Calculated properties

## the reaction Ru(acac)2(CO)2* → Ru(acac)2(CO)* + CO* on Al-terminated RuAl(100), acac: acetylacetonate
RPBE//rev-vdW-DF2 results
remark: the barrier may be far too high, as the path may not begin at the reactant's lowest pose
energy barrier for the surface reaction from the adsorbed initial state: 2.49 eV

## the reaction Ir(C2H4)2(acac)* → Ir(C2H4)(acac)* + C2H4* on Ir(211) precovered with 2.2 B per nm², 1.82 nm² cell, acac: acetylacetonate
RPBE//rev-vdW-DF2 results
remark: it may split as it lands; DFT didn't follow the whole path
energy barrier for the surface reaction from the adsorbed initial state: 0.18 eV

## elementary step AlH(CH3)2* + * → AlH(CH3)* + CH3* on Al-terminated NiAl(100)
optB88-vdW//rev-vdW-DF2 results
remark: the same calculation in rev-vdW-DF2 missed its lab check; the saddle has no imaginary mode on a rigid slab; the top lies below the separated reactants or products
energy barrier for the surface reaction from the adsorbed initial state: -0.01 eV
ETS relative to the gas-phase reactant: -2.15 eV

## reaction ZrHCp2Cl* → ZrCp2Cl* + H* on Al-terminated D023-ZrAl3(110)
rev-vdW-DF2 results
remark: this method missed its lab check; an earlier saddle may be higher
energy barrier for the surface reaction from the adsorbed initial state: 0.67 eV